Calculated properties

According to PBEsol, orthorhombic TiSi (Cmmm) has a N(E) within ~0.2 eV of EF of 0.540 states/eV per atom, an average electron speed at the Fermi level of 4.404 10⁵ m/s, a Hill-averaged shear modulus GH of 60.00 GPa, a Young's modulus (Voigt–Reuss–Hill average) of 158.1 GPa, a ν_VRH of 0.317 and a longitudinal wave velocity of the polycrystalline aggregate of 7.080 km/s. In experiments on TiSi (Pnma), the Young's modulus is 214.84 GPa.